First-principles data

Q: What does optB86b-vdW give for Fe2Co [Fd-3m] (on the lattice of Fe2Pd)?
A: The magnetic moment is 2.0 Bohr magnetons per atom.

Task: estimate the PBEsol+SOC result for MnFeLaSi2 [I-4m2].
Answer: magnetic moment 0.5 Bohr magnetons per atom

Q: What does DFT-LDA give for antiperovskite SnMn3N?
A: The magnetic moment is 1.4 Bohr magnetons per atom.
When it is measured, the saturation moment per atom is 0.396 μB (perovskite, ferromagnetic, per Mn atom).

Q: What does hybrid DFT (HSE06) give for RhCoF6 [R-3]?
A: The magnetic moment is 0.5 Bohr magnetons per atom.